Calculated properties

HfTi2Al7 (space group Pmm2) | a learned potential, on a structure that the potential relaxed and DFT didn't | mean atomic volume of the structure optimised with a machine-learned potential and not with DFT: 16.26 Å3/atom | E_f (MLIP energy and geometry, not DFT-relaxed): -0.382 eV/atom | machine-learned force field energy above the hull of competing phases (MLFF-optimised geometry, not optimised by DFT): 48 meV atom⁻¹
BaLu5Ir6 (space group P4/mmm) | a learned potential, on a structure that the potential relaxed and DFT didn't | mean atomic volume of the structure optimised with a machine-learned potential and not with DFT: 19.39 Å3/atom | E_f (MLIP energy and geometry, not DFT-relaxed): -0.736 eV/atom | machine-learned force field energy above the hull of competing phases (MLFF-optimised geometry, not optimised by DFT): 115 meV atom⁻¹
ZrTiSnSi3 (space group Cmcm) | a learned potential, on a structure that the potential relaxed and DFT didn't | mean atomic volume of the structure optimised with a machine-learned potential and not with DFT: 17.00 Å3/atom | E_f (MLIP energy and geometry, not DFT-relaxed): -0.476 eV/atom | machine-learned force field energy above the hull of competing phases (MLFF-optimised geometry, not optimised by DFT): 95 meV atom⁻¹
Mg10Pd11Au2 (space group I4/mmm) | a learned potential, on a structure that the potential relaxed and DFT didn't | mean atomic volume of the structure optimised with a machine-learned potential and not with DFT: 15.40 Å3/atom | E_f (MLIP energy and geometry, not DFT-relaxed): -0.678 eV/atom | machine-learned force field energy above the hull of competing phases (MLFF-optimised geometry, not optimised by DFT): 34 meV atom⁻¹